First-principles data

r2SCAN+rVV10 gives the reaction O-H* + Hf(NO3)4 → O-Hf(NO3)3* + HNO3 at a full inhibitor layer of aniline (bound by aniline + OH* → C6H6N* + H2O; 4.2 per nm²), less one molecule per cell, on a-HfO2 (6.7 OH/nm²) (simulation cell cross-section 1.19 nm²) (remark: not checked against measurements; from a constrained structure, not a true saddle; one patch of a glass that a learned potential made) a transition-state energy relative to the separated reactants of -0.41 eV, an ETS − EIS, with the adsorbed state as initial state (IS) of 0.41 eV and a shift of the transition-state energy by the inhibitor, inhibited less uninhibited surface, each at its best site of 1.16 eV.